Calculations on TlIn₂O₃(OH)₃ (space group Pmn2₁) (element: H) with the filling of voids (r2SCAN+rVV10) yield a H atoms taken up per formula unit of 2.
With the filling of voids (a learned potential's choice of filling), we obtain for ScTiN₂ (space group Fd3̄m) (element: H) a H atoms taken up per formula unit of 2.